First-principles data

At the RPBE//rev-vdW-DF2 level, the reaction Rh(Me-amd)(CO)2* → Rh(Me-amd)(CO)* + CO* on Rh(111) precovered with 10.2 Si per nm² (1.57 nm² cell, Me-amd: N,N'-dimethylacetamidinate) (remark: the surface itself rearranges; the barrier may be too high, as the path starts above the reactants' lowest state) shows a transition-state energy relative to the adsorbed reactant of 0.91 eV.

At the HSE06 level, the Y-Nb pair (Y_Hf–Nb_Hf) in monoclinic hafnium(IV) oxide (charge +1, spin 1/2, about C1 symmetry, nucleus: O with 3 Hf at 2.06 to 2.17 Å, 2.62 Å from the atom with the most spin) shows an integrated p spin density inside the atomic PAW sphere of 0.079 electrons.

At the r2SCAN level, Hf at the bcc Mo Σ5 (210)[001] symmetric tilt GB (one segregated atom for every 0.89 nm² of boundary) (remark: not checked against measurements) shows an energy change on moving the solute from a substitutional site in bulk Mo to its most stable site on either fracture surface of -0.83 eV.

At the harmonic transition-state theory on rev-vdW-DF2 level, cleavage of Si3H8* into SiH3SiH2SiH2* and H* on CsCl-structured RuSi(110) with Ru/Si termination and 7.2 preadsorbed Cl per nm² (slab area 0.97 × 10⁻¹⁴ cm² per cell) (remark: this method missed its lab check on clean surfaces' barriers; the barrier may be too high, as the path starts above the reactants' lowest state; the saddle has no imaginary mode on a rigid slab; the surface itself rearranges; the layer rearranges into a higher form than its reference, and a lower one may exist; any barrier to entering the layer is left out; the saddle is mainly another motion than the bond's breaking) shows a log10(s_r) at 300 °C, with s_r the reactive sticking coefficient without blocking by the layer of 0.0.